DFT results

Within rVV10, tetragonal BaMg$_2$Ge$_2$ (100) (No. 139) (slab thickness = 9.2 Å) is found to have a vacuum work function of 3.34 eV.